Computed values

Task: estimate the PBEsol + Landauer transport result for Co at the Σ9 symmetric tilt GB in fcc Rh with boundary plane (221) and tilt axis [11̄0] (substituting for Rh, 4.62 solute atoms per nm²) (remark: the same calculation in r2SCAN missed its lab check on pure metals' clean boundaries; the functionals differ widely on the added resistance; what a magnetic solute adds depends strongly on the functional; may not be converged).
Answer: AR_↑ 0.818 fΩ m² and specific resistance for spin-down electrons 0.892 fΩ m²

Task: estimate the rev-vdW-DF2 result for an ordered monolayer of the amine C10H6F17N (R-NH2 → RNH2*, R = 1H,1H,2H,2H-perfluorodecyl) on bare Ir(111) surface (2.24 molecules per nm², 1 per cell) (remark: this kind of calculation missed its lab check; such tilts were far too large).
Answer: tail tilt angle θ from the surface normal 57 deg

Task: estimate the HISS result for a defect pair of Si-site vanadium and a H interstitial in 4H-SiC (on the quasi-cubic site of Si, net spin 1 μB at charge -1 and 2 μB at charge -2) (remark: such values missed their lab check).
Answer: Eem for electron capture at q = -1 (vertical, if radiative) 0.71 eV, vertical photoionisation energy for electron release from charge state -2 1.51 eV, vertical emission energy for radiative capture of a hole by the defect in charge state -2 2.17 eV and vertical hole photoionization energy of the defect in charge state -1 2.97 eV

Q: What does r²SCAN give for an In atom (bonded to 6 O; 3.43 Å from the defect) at interstitial H (charge +1; as a hydroxyl; nearest metals In at 2.5 Å, Ga at 2.5 Å, In at 2.6 Å, In at 2.7 Å and Zn at 2.8 Å) in In-Ga-Zn oxide (amorphous, 3:1:2 metal atomic ratio) (remark: such values missed their lab check, which had only other elements; a learned potential made the glass)?
A: The ¹¹⁵In NMR quadrupolar coupling parameter C_Q is 112 MHz and the quadrupolar asymmetry parameter ηQ is 0.31.

Task: estimate the RPBE//r2SCAN+rVV10 result for the reaction CH(CH3)2* → H* + C3H6(g) (β-hydride elimination; the group's β H atom goes to a surface Ge atom that is two bonds from its site) at the two atoms of one dimer (Ge-CH(CH3)2 and Ge-H) on clean Ge(001)-(2×1) apart from the reaction site (2.56 nm² cell) (remark: not checked against measurements).
Answer: energy of reaction to the separated products 1.13 eV, reaction energy to the adsorbed products, before desorption 1.11 eV and energy needed to release the adsorbed product into the gas phase 0.01 eV

Q: What does r2SCAN-D4//ωB97X-D3(BJ) give for the gas-phase dissociative electron attachment e⁻ + Mg(iPr)2 → Mg(iPr) + iPr⁻ (remark: not checked against measurements)?
A: The thermochemical threshold at 0 K is 2.14 eV.

Task: estimate the PBEsol result for Hf₀.₅Zr₀.₅O₂ in the polar orthorhombic Pca2_1 structure doped with Si at 6.25% of cation sites and containing uncompensated O vacancies at 1.56% of O sites (stress-free, one quasi-random Hf15Zr15Si2O63 cell, uniform polarization reversal with oxygen crossing the cation planes, through Pbcm) (remark: the same calculation in r2SCAN+rVV10 missed its lab check; real films switch at far lower fields).
Answer: Ec (intrinsic, max. path slope, forward) 21.5 MV/cm and intrinsic coercive field from the maximum slope of the switching path, backward 17.4 MV/cm

Task: estimate the r2SCAN+rVV10 result for a wurtzite Al₀.₆₇Sc₀.₃₃N(0001) film sandwiched between two Pt(111) electrodes under short-circuit boundary conditions (8 cation planes thick, ordered alloy with zigzag chains of the rarer cation, fcc Pt strained to fit the film, abrupt single-domain model, with Nb in place of the metal of the electrode's first plane at its top interface, polarized away from the top interface, planes counted from the interface that the polarization points away from) (remark: not checked against measurements; an electrode reconstructed).
Answer: DOS(EF) of cation plane 7 0.0088 per eV per cation and DOS(EF) of cation plane 8 0.017 per eV per cation

Q: What does r2SCAN ΔSCF on r2SCAN+rVV10 geometries give for a surface Ti atom (bonded to 5 O, and to N of the adsorbate; 0.7 Å below the adsorbate-free surface's top heavy atom) beside intact adsorbed benzotriazole on clean (101) face of TiO₂ in the anatase structure (coverage 0.86 per nm²) (remark: its lab check passed, but had no case like this; its calibration, in a metal, may not carry over; less sure, as electrons probably drifted into a level that the hole pulls down; less sure for a transition metal in a compound)?
A: The Ti 2p3/2 BE (vs. E_vac of the adsorbate-free surface, one-point calibration to experiment) is 463.37 eV.

Task: estimate the PBEsol result for the band of the O-H stretch of OH bonded to Si (one mode per cell) at the reacting site after the step In-O-H* + HfCl4 → In-O-HfCl3* + HCl (earlier: InMe3 binds at O-H and loses Me as CH4, then H2O replaces the grafted group's Me with OH, releasing CH4 (twice)) on hydroxylated α-cristobalite SiO₂(101) (single silanols, 4.9 OH/nm²) (1.6 nm² cell) (remark: such values missed their lab check in r2SCAN+rVV10; another conformer than in r2SCAN+rVV10; the product may have lower forms).
Answer: harmonic wavenumber 3674 cm⁻¹

Task: estimate the r2SCAN-D4/SMD//B3LYP-D4 result for the aqueous InF₂(H₂O)-OIn(OH)₂(H₂O) + HF + H₃O⁺ reaction (In–O cleavage, In₂O₃ cluster model) (3 further explicit waters, etchant at 1 mol/L, its parts already together, a path on which the metal first binds the new group) (remark: this method missed its lab check; the metal has fewer neighbors than in many solids, so may react far more easily than its film; the metal may hold too few waters; ωB97M-V's barriers on metals are below measured ones; forms with a further bridge, which can be much lower, were left out).
Answer: overall free-energy barrier ΔG‡ (25 °C, largest climb from the reactants or any earlier minimum) 49.0 kJ mol⁻¹ and log10(k_Eyring/s⁻¹) per bond at 25 °C with 1 mol/L pre-associated etchant 4.2

Q: What does r2SCAN with half a core hole give for an O atom (neighbours Zn at 1.94 Å (which has 4 O), Zn at 1.95 Å (4 O), Zn at 1.96 Å (4 O), In at 2.12 Å (6 O)) in amorphous In-Zn oxide (In:Zn = 1:2) (defect-free, quenched sample 1, 1 eV broadening, energy scale calibrated to ZnO's measured peak) (remark: such values missed their lab check; a learned potential made the glass)?
A: The O K-edge XANES onset energy at σ = 0.25 Mb is 532.05 eV, the centroid energy of the O K-edge absorption spectrum between 528 and 548 eV is 539.29 eV, the O K-edge XAS peak position (1st of 4 peaks) is 534.2 eV, the O K-edge NEXAFS peak energy (2nd peak out of 4) is 536.6 eV, the O K-edge absorption peak energy (3rd of 4 peaks) is 539.4 eV and the X-ray absorption peak energy Ep (O K edge, 4th of 4 peaks) is 545.4 eV.

Q: What does r²SCAN give for Cl GB diffusion in fcc Cu (along the Σ7 (321)[1̄11] symmetric tilt GB) (remark: this method missed its lab check)?
A: The relative energy of substitutional Cl, referenced to the most stable Cl state there is 0.03 eV, the energy of the Cl_Cu–v_Cu pair above the most favourable Cl configuration there is 0.00 eV and the energy penalty for Cl as an interstitial or interstitialcy relative to its most stable state there is 0.45 eV.

Task: estimate the RPBE//rev-vdW-DF2 result for the CH₂CHCHC* → CHCHCHC* + H* step on a η2-CuAl(001) slab with Al/Cu termination, Miller indices referred to axes b < c < a.
Answer: intrinsic activation energy of the surface step, from the adsorbed reactant 1.11 eV

Q: What does HSE06 give for V_O near the a-La₂O₃/a-HfO₂ interface (1.3 Å into the amorphous HfO2 from interface 1, total charge +1, reaction: H in the O vacancy → the vacancy + H on a nearby anion) (remark: one path at one site in one model; the products have a lower arrangement; not checked against measurements)?
A: The reverse reaction barrier is 0.57 eV and the reaction energy ΔEr (EFS − EIS) is 1.96 eV.

Q: What does r²SCAN give for a Ga atom (bonded to 5 O; 2.53 Å from the defect) at interstitial H (charge +1; as a hydroxyl; nearest metals Zn at 2.3 Å, Zn at 2.4 Å, Ga at 2.4 Å, Ga at 2.5 Å and In at 3.0 Å) in In-Ga-Zn oxide (amorphous, 2:3:1 metal atomic ratio) (remark: not checked against measurements; a learned potential made the glass; without the cell's charged background, about 0.2 eV higher per unit of positive charge; with the core hole its sign may differ)?
A: The initial-state Ga 1s core-level shift (CLS) from the mean Ga binding energy in the defect-free film is 0.06 eV and the change in the atom's initial-state Ga 1s binding energy on introducing the defect is 0.23 eV.